Computed values

formula & system & method & remark & wave number (harmonic) [cm-1] \\
\hline
hydroxylated α-cristobalite SiO₂(101) (single silanols, 4.9 OH/nm²) & band of the skeletal bend at N bonded to two C and Si (mixed with the skeletal bend at Si bonded to two C, N and O; rock of CH3 bonded to C; one mode per cell) at the reacting site after the step O-H* + SiMe3(NEt2) → O-SiMe2(NEt2)* + CH4, 1.6 nm² cell & DFT (PBEsol) & such values missed their lab check in r2SCAN+rVV10; the product may have lower forms & 506 \\